Simulation summary

compound; space group; system; functional; remark; result
CoMn2O6; -; Fe_{Mn} defect in a sheet, 16.7% Fe; HSE06 hybrid DFT; not the ground state; "total magnetic moment per cell 19.99 Bohr magnetons; largest atomic spin magnetic moment 3.033 Bohr magnetons"
Bi2Pd3S2; I213, #199; Sb_{Bi} defect, 1 in 8; HSE06 hybrid DFT; -; energy of substitution 0.08 eV
KHgTlTe; F-43m; -; LAK; -; calculated lowest direct bandgap 1.667 eV
Hf3ZrSb2As2; P3m1; neutral Sb-on-As antisite (next to 6 Hf), 32-atom cell, from the pure elements; PET-OMat-S (machine-learned potential); -; E_f 1.56 eV
Hf2S8SnV; P2/m, #10; nanosheet, 1 layer; r2SCAN+D3(BJ); -; "nearest-neighbor distance averaged over all atoms 2.458 Å; z_max − z_min of the atomic positions 3.270 Å; lattice parameter a 3.594 Å; lattice parameter b 12.33 Å"
Mg4PbPd6Sn; C2/m, #12; -; r2SCAN+rVV10+SOC; doubtful: it includes the strain energy of another functional's geometry; enthalpy of mixing ΔH_mix from the P-3m1 end members Mg2Pd3Sn and Mg2Pd3Pb -0.662 meV atom⁻¹
Ca6NbO8; Fm-3m, #225; O_{i}^{0} defect, 30-atom cell, from the pure elements; DFT (PBEsol); -; E_f -2.45 eV
C2Nb3; P4/mbm, #127; -; r2SCAN meta-GGA; -; "lattice parameter a 6.180 Å; c lattice constant 3.176 Å; ρ_calc 8.291 g/cm3; nearest-neighbor distance averaged over all atoms 2.317 Å; mean Nb–neighbor distance (4 nearest neighbors) 2.379 Å"